Computed values

| compound | symmetry | expt. | functional | result |
|---|---|---|---|---|
| InHg2K | Fm-3m, No. 225 | - | r²SCAN | ρ 8.19 g/cm^3; decomposition energy (negative if stable) 84 meV atom⁻¹; cohesive energy 1.22 eV atom⁻¹; N(E_F) 0.46 per eV per atom |
| PtBF5 | P4/n, No. 85 | - | r²SCAN | calculated electronic band gap 1.32 eV |
| PdHgS2 | C2/m, No. 12 | - | r²SCAN | average volume per atom 21.9 Å³/atom |
| antimony sulfoiodide | R-3m, No. 166 | SbSI (phase not stated): formation enthalpy -25.4 kcal/mol (vapour pressure measurement) | rev-vdW-DF2 | heat of formation -0.29 eV atom⁻¹ |